| Crystal | Space group | Case | Method | Remark | Result |
|---|---|---|---|---|---|
| Hf$_{3}$Ru$_{4}$Ge (hafnium ruthenium germanide) | Pmmm | silicon substitutional on germanium, 1/4 substitution | PBEsol | - | density of states within about 0.4 eV of the Fermi level 0.279 states/eV per atom |
| VMoN$_{2}$ (vanadium molybdenum nitride) | P$\bar{6}$m2 | - | rev-vdW-DF2 | - | density of states within about 0.4 eV of the Fermi level 0.457 states/eV per atom |
| Ti$_{6}$C$_{5}$F | C2/m | neutral carbon monovacancy (site 3 of 3), cell size N$_{atoms}$ = 36 | r2SCAN+rVV10 | - | density of states within about 0.4 eV of the Fermi level 0.317 states/eV per atom |
| Ta$_{2}$Si (tantalum silicide) | I4/mcm | - | optB88-vdW | - | density of states within about 0.4 eV of the Fermi level 0.599 states/eV per atom |
| YScCSe | P$\bar{3}$m1 | arsenic substitutional on carbon (next to 6 Sc), 1/8 substitution | HSE06 | - | density of states within about 0.4 eV of the Fermi level 0.131 states/eV per atom |
| δ-Al$_{3}$Ni$_{2}$ | - | molybdenum substitutional on aluminum (6-fold site), 1/18 substitution | mBEEF | - | density of states within about 0.4 eV of the Fermi level 0.358 states/eV per atom |
| Y$_{8}$SiBi$_{3}$Te$_{4}$ | R$\bar{3}$m | - | LDA | - | density of states within about 0.4 eV of the Fermi level 0.368 states/eV per atom |
| Y$_{8}$Ge$_{3}$PS$_{4}$ | R$\bar{3}$m | neutral interstitial phosphorus, cell size N$_{atoms}$ = 32 | HSE06 | - | density of states within about 0.4 eV of the Fermi level 0.193 states/eV per atom |
| intermetallic Sc$_{3}$CoAu$_{2}$ | P4/mmm | niobium substitutional on scandium (13-fold site), 1/12 substitution | HSE06 | - | density of states within about 0.4 eV of the Fermi level 0.478 states/eV per atom; spin polarisation near the Fermi level 9.27 %; largest spin moment on one atom 1.815 μB |
| intermetallic NbAu$_{2}$ | P6/mmm | platinum substitutional on gold, 3.12% Pt-doped | HSE06 | doubtful: the cells may differ in a second way, such as a distortion that only some of them made, so their differences needn't come from the stated change | density of states within about 0.4 eV of the Fermi level 0.222 states/eV per atom |
| WPt4 | C2/m | Ni substituting for Pt, 1 in 24 | HSE06 | - | density of states within about 0.4 eV of the Fermi level 0.597 states/eV per atom |
| intermetallic NiCuGa$_{4}$ | Fmmm | gold substitutional on nickel, 1/4 substitution | GAM | - | density of states within about 0.4 eV of the Fermi level 0.406 states/eV per atom |
| Ti2Ru | I4/mmm | Ta substituting for Ti, 1 in 18 | r2SCAN+SOC | - | density of states within about 0.4 eV of the Fermi level 0.897 states/eV per atom |
| cubic perovskite SrFeO3 | Pm-3m | Na substituting for Sr, 1 in 7 | PBEsol | - | density of states within about 0.4 eV of the Fermi level 0.242 states/eV per atom; spin polarisation near the Fermi level -27.84 %; net spin moment of the cell 23.68 μB; largest spin moment on one atom 2.642 μB |
| intermetallic Rh$_{8}$Pt$_{3}$ | C2/m | neutral rhodium monovacancy (site 2 of 4), cell size N$_{atoms}$ = 33 | MS1 | - | density of states within about 0.4 eV of the Fermi level 1.319 states/eV per atom |
| intermetallic Zr$_{6}$FeBi$_{2}$ | P31m | antimony substitutional on bismuth, 1/6 substitution | r2SCAN+SOC | doubtful: the cells may differ in a second way, such as a distortion that only some of them made, so their differences needn't come from the stated change | density of states within about 0.4 eV of the Fermi level 0.861 states/eV per atom |
| intermetallic Au$_{3}$In$_{4}$Sn$_{2}$ | I$\bar{4}$m2 | neutral carbon at an interstitial site, cell size N$_{atoms}$ = 45 | rev-vdW-DF2 | - | density of states within about 0.4 eV of the Fermi level 0.358 states/eV per atom |
| intermetallic MgScNiCu | F$\bar{4}$3m | zirconium substitutional on scandium, 1/8 substitution | LDA | - | density of states within about 0.4 eV of the Fermi level 0.669 states/eV per atom |
| intermetallic Ta$_{2}$V$_{3}$Rh | P6$_{3}$/mmc | - | BEEF-vdW | - | density of states within about 0.4 eV of the Fermi level 0.999 states/eV per atom |
| Mo$_{3}$Se$_{3}$I | R$\bar{3}$ | neutral selenium on the iodine site, cell size N$_{atoms}$ = 28 | PBEsol | - | density of states within about 0.4 eV of the Fermi level 0.643 states/eV per atom |
| intermetallic VAl$_{2}$ | Fddd | zinc substitutional on aluminum (next to 8 Al and 4 V), 1/32 substitution | HSE06 | doubtful: the cell isn't fully relaxed | density of states within about 0.4 eV of the Fermi level 0.350 states/eV per atom |
| ZrNbCo4 | F-43m | - | PBEsol | - | density of states within about 0.4 eV of the Fermi level 1.370 states/eV per atom; spin polarisation near the Fermi level -7.57 %; largest spin moment on one atom 0.267 μB |
| Ba2La6Te3S5 | Imm2 | - | vdW-DF3-opt2 | - | density of states within about 0.4 eV of the Fermi level 0.565 states/eV per atom |
| NiCu2Al | P4/mmm | - | LDA | - | density of states within about 0.4 eV of the Fermi level 0.412 states/eV per atom |